formula; case; functional; remark; result
CCHCHCHCCH2CH2CO(a) → CCHCHCHCCHCH2CO(a) + H(a) on the Rh(211) facet; -; rev-vdW-DF2; not checked against measurements; energy of reaction with all species adsorbed separately -0.44 eV
reaction Mo(cyclo[CCHCHCHCH])(Cp)* → Mo(Cp)* + cyclo[CCHCHCHCH]* on Mo(321); -; rev-vdW-DF2; this method puts whole depositions too far uphill; energy of reaction with all species adsorbed separately -0.18 eV
amorphous SiO2 with 4.1 OH per nm²; "reaction O-H* + Ru(EtCp)2 → O-Ru(EtCp)* + EtCpH (Ru(EtCp)2 = bis(ethylcyclopentadienyl)ruthenium) at a full inhibitor layer of HCOOH (bound by HCOOH + OH* → CHO2* + H2O; 4.1 per nm²), less one molecule per cell,, 1.45 nm² cell"; ωB97M-V//r2SCAN+rVV10; "not checked against measurements; one patch of a glass that a learned potential made; the slab has a lower form"; "reaction energy to the adsorbed products, relative to the separated reactants 1.43 eV; ΔE_rxn (separated reactants → separated products) 1.61 eV"
SiH(CH3)2(a) → Si(CH3)2(a) + H(a) on the Ir(111) facet; -; optB88-vdW//rev-vdW-DF2; not checked against measurements; energy of reaction with all species adsorbed separately -1.00 eV
the reaction CO* → C* + O* on Ni/Si-terminated NiSi(111); -; RPBE//rev-vdW-DF2; "not checked against measurements; the surface itself rearranges"; energy of reaction with all species adsorbed separately -0.68 eV
clean ruthenium (0001) surface; "reaction HfCp2Cl2 → C10H9Cl2Hf* + H* (by C-H scission; HfCp2Cl2 = dichlorobis(cyclopentadienyl)hafnium) at a full inhibitor layer of (dimethylamino)trimethylsilane (bound by SiMe3(NMe2) → SiC5H14N* + ½ H2; 1.9 per nm²), 1.57 nm² cell"; r2SCAN+rVV10; "not checked against measurements; the inhibitors move aside, over an unknown barrier"; reaction energy to the adsorbed products, relative to the separated reactants -1.10 eV
CH2NH* → CHNH* + H* on Si/Ti-terminated Ti5Si3(0001); -; rev-vdW-DF2; "not checked against measurements; the program warned about an electronic state"; energy of reaction with all species adsorbed separately -1.54 eV
CH3OH* → CH3O* + H* on Al/Co-terminated CoAl(110); -; r2SCAN+rVV10//rev-vdW-DF2; "not checked against measurements; the slab's lower magnetic state isn't used"; energy of reaction with all species adsorbed separately -1.55 eV
a-SiOC (9 at.% C, H-free, Si42C10O64 supercell); reaction Si-O + H2O → Si-OH + H-O of one molecule with one Si-O bond, at one 1.68 Å bond picked for a low transition state and for a low product, with the attacked Si bonded to 3 O and 1 C, and the leaving O to 2 Si at an angle of 125° to the bond; r2SCAN on r2SCAN+rVV10 geometries; "the same calculation in r2SCAN+rVV10 missed its lab check on reaction energies; the glass is a bond-switching model"; energy change on reaction, starting from the free gas and the gas-free glass (negative when favoured) -1.43 eV
breakup of surface-bound CHOH into an adsorbed HCO fragment and one hydrogen adatom on the scandium/silicon-terminated (010) face of ScSi (c the shortest axis, b the longest); -; optB88-vdW//rev-vdW-DF2; "not checked against measurements; the program warned about an electronic state"; energy of reaction with all species adsorbed separately -1.44 eV
the reaction Rh(CH3)F5* + H* → RhF5* + CH4* on Al/Rh-terminated RhAl(110); -; optB88-vdW//rev-vdW-DF2; this method puts whole depositions too far uphill; energy of reaction with all species adsorbed separately -1.58 eV
otherwise clean Si(001)-2×1, with its top layer of Ge; "reaction SiHCl2* → SiCl2* + H* (decomposition of an adsorbed fragment; the group's H moves to a surface Ge atom that is two bonds from its site, and its Si atom bonds to a surface Ge atom that is three or more bonds from its site) at the two atoms of one dimer (Ge-SiHCl2 and Ge-H), 2.36 nm² cell"; RPBE//r2SCAN+rVV10; "not checked against measurements; a bare dimer is flat rather than buckled in some state"; "net energy change on reaction, ΔE 1.63 eV; best-site reaction energy to the product, among the sites sampled -0.08 eV"
Pt(111) with 0.9 O per nm² on its terrace; etch step *PtO + *O → PtO2(g) (the Pt is an adatom, and takes O from the terrace), 1.07 nm² cell; RPBE//r2SCAN+rVV10; "not checked against measurements; its electronic state is in doubt"; "net reaction energy after product desorption 1.27 eV; ΔE_rxn before desorption of the products 0.30 eV; desorption energy of the product molecule 0.97 eV"
the reaction Ti(CH3)Cl3* + AlH3* → Ti(CH3)Cl2* + AlH3Cl* on Al-terminated γ-TiAl(110); -; r2SCAN+rVV10//rev-vdW-DF2; "this method puts whole depositions too far uphill; a bond is so stretched that an adsorbate may be little more than its pieces; the energy of spin polarization is rev-vdW-DF2's; the slab's lower magnetic state isn't used"; energy of reaction with all species adsorbed separately -0.12 eV
WHO2Cl(a) → WO2Cl(a) + H(a) on the W(110) facet; -; rev-vdW-DF2; this method puts whole depositions too far uphill; energy of reaction with all species adsorbed separately -0.45 eV
Cu2O(100) with 5.6 bridging OH per nm² (a model of copper's native oxide); "reaction HfCp2Me2 → Hf(C5H5)2Me* + Me* (with one of the surface's OH pulled off it and onto the Hf in the product's settled form, so that the unit has no bond to the surface; HfCp2Me2 = bis(cyclopentadienyl)dimethylhafnium), 1.43 nm² cell"; rev-vdW-DF2//r2SCAN+rVV10; "not checked against measurements; a product has no bond to the surface, and might desorb"; energy change from isolated reactants to adsorbed products, surface annealed -1.65 eV